| Compound | Symmetry | Case | Functional | Remark | Result |
|---|---|---|---|---|---|
| monoclinic Li4Ca3Si2N6 | C2/m, monoclinic | - | r²SCAN | - | rms displacement at 298 K (Li, a) 0.102 Å; rms displacement at 298 K (Li, b) 0.102 Å; rms displacement at 298 K (Li, c) 0.096 Å; rms displacement at 298 K (Ca, a) 0.090 Å; rms displacement at 298 K (Ca, b) 0.096 Å; rms displacement at 298 K (Ca, c) 0.092 Å |
| tetragonal Li5Pt2H9 | I4/mcm, tetragonal | - | r²SCAN + SOC | The undoped crystal's own electrons and holes change the coefficient by 10 μV/K or more up to 10¹⁹ per cm³ at 300 K, up to 10²⁰ at 600 K and up to 10²⁰ at 900 K, and the second set's often at heavier doping and lower temperature too. Those values, of which some even have their sign reversed, hang on the gap, and on giving electrons and holes the same relaxation time. r2SCAN usually makes a gap too narrow. HSE06 gives these bands a gap of 0.78 eV | undoped Seebeck coefficient (300 K) -181 μV/K; undoped Seebeck coefficient (600 K) -116 μV/K; undoped Seebeck coefficient (900 K) -106 μV/K |
| orthorhombic K2NaAlP2 | Ibam, orthorhombic | valence-band holes | HSE06 + SOC | - | Seebeck coefficient at 300 K (doping 1e+18 per cm³) 636 μV/K; Seebeck coefficient at 300 K (doping 1e+19 per cm³) 437 μV/K; Seebeck coefficient at 300 K (doping 1e+20 per cm³) 238 μV/K; Seebeck coefficient at 300 K (doping 1e+21 per cm³) 64 μV/K |
| orthorhombic Ba2ScGaO5 | Imma, orthorhombic | - | r²SCAN | - | energy above hull 11 meV/atom; cohesive energy 5.83 eV/atom; density 5.67 g/cm³ |